Crystal & Case & Method & Remark & Magnitude of the imaginary mode of C in a rigid host, lowest of three modes [cm-1] & ν2 of C (fixed host, ν1 ≤ ν2 ≤ ν3) [cm-1] & Highest of the three C vibrational frequencies with host atoms fixed [cm-1] \\
\hline
one carbon atom introduced into the amorphous Ti47N33O20 structure & in one cell, at the highest saddle of the easiest endless path, with nearby atoms N 1.83, Ti 1.95, Ti 1.96, Ti 2.11, Ti 2.13 Å away & r²SCAN & a learned potential made the glass & 378 & 569 & 793 \\